First-principles data

chalcopyrite CdGeAs2 [I-42d], at 1 GPa by PBEsol => volume 25 Å³/atom
FeAcLiH6 [P3m1, trigonal], uniaxial strain ε = -0.5% along [0001] by SevenNet-0 (machine-learned potential) => volume 10 Å³/atom
InPd3 [Pm-3m, cubic] by SevenNet-l3i5 (machine-learned potential) => volume 17 Å³/atom
Ni3IrGe2Si2 [Amm2, orthorhombic] by PBEsol => volume 13 Å³/atom
Pd2HfLi [Fm-3m, cubic] by BLYP => volume 17 Å³/atom
CuLuBaS2Se [Cmcm, orthorhombic] by PET-OMat-S (machine-learned potential) => volume 24 Å³/atom
ordered In0.25Sc0.75N [R3m, rhombohedral], (0001) biaxial strain, ε = +3.6% by SevenNet-l3i5 (machine-learned potential) => volume 16 Å³/atom
Bi5Ir2O12 [C2/m, monoclinic] by MACE-MPA-0 (machine-learned potential) => volume 15 Å³/atom
InSbS2 [C2/m, monoclinic] by SOGGA => volume 25 Å³/atom
AgZr2Hf [P4/mmm, tetragonal], (110) biaxial strain, ε = -2% by r2SCAN => volume 21 Å³/atom
TcF6 [R-3], at 4 GPa by LDA => volume 11 Å³/atom
L12 Mn3Ge [Pm-3m, cubic], (111) biaxial strain, ε = -0.8% by r2SCAN => volume 13 Å³/atom
Ag7Nb [Fm-3m, cubic] by WC => volume 17 Å³/atom
Co7Pt [Fm-3m], +2% biaxial strain in the (001) plane by EAM (force field) => volume 12 Å³/atom
ZnBeSe2 [Cm, monoclinic] by HSE06 => volume 20 Å³/atom
Mn8VW3 [P3m1, trigonal] by r2SCAN => volume 12 Å³/atom